DFT results

transition-state theory on HSE06-D3(BJ)//r2SCAN+rVV10 predicts that MoOCl4 adsorbed on a full inhibitor layer of (dimethylamino)trimethylsilane (bound by SiMe3(NMe2) + H* → SiC3H9* + C2H7N; 2.8 per nm²) on amorphous SiO2 with 4.1 OH per nm² (1.45 nm² cell, gas at 10 Pa) (remark: not checked against measurements; one patch of a glass that a learned potential made; the slab has a lower form; with estimated vibrations) has a log10 of the equilibrium fractional coverage by the intact molecule, ignoring reactions (400 °C) of -8.8.